Computed values

| formula | space group | case | functional | remark | result |
|---|---|---|---|---|---|
| akimotoite (magnesium metasilicate) | - | (11-20) facet, 9.4 Å thick | LDA | - | E_surf 1.8 J/m2 |
| BaFe2S3 | Cmcm, #63 | (110) facet, 13.5 Å thick | r2SCAN | doubtful | electronic density of states near the Fermi level (within about 0.2 eV) 0.476 states/eV per atom |